r²SCAN gives Hg5Bi2Si4F36 (P-3, No. 147) (remark: without LO-TO splitting) a highest zone-center phonon of 825 cm⁻¹.

HSE06+D3 predicts that PdLi2Cl6 (R-3, No. 148) (remark: without LO-TO splitting) has a highest zone-center phonon of 377 cm⁻¹.

r²SCAN predicts that BeZnK4O4 (I222, No. 23) (remark: without LO-TO splitting) has a highest zone-center phonon of 637 cm⁻¹.

r²SCAN predicts that Lu2Ba3O5Se (P4/mmm, No. 123) (remark: without LO-TO splitting) has a highest zone-center phonon of 695 cm⁻¹.